Computed values

HSE06 ΔSCF on r2SCAN geometries gives an O atom (neighbours Zn at 1.99 Å (which has 4 O), In at 2.12 Å (5 O), In at 2.16 Å (5 O)) in amorphous In-Ga-Zn oxide (In:Ga:Zn = 5:1:6) (defect-free, quenched sample 2) (remark: not checked against measurements; a learned potential made the glass) an O 1s BE shift vs. mean O BE of the defect-free film of -0.49 eV. r2SCAN ΔSCF on HSE06 geometries predicts that an O atom (bonded to 2 Si at 1.67 to 1.68 Å with an angle of 114°; 2.5 Å from the defect's centre; 2.0 Å into the amorphous Si3N4 from the interface) at a Si dangling bond (backed by three N) (charge -1; 2.5 Å into the amorphous Si3N4 from the interface) in a stack of SiO2 on Si3N4 (model 2) (remark: atoms' shifts narrowly missed their lab check; one small model of the interface) has a ΔEB(O 1s) relative to the same atom in the defect-free system of -1.25 eV.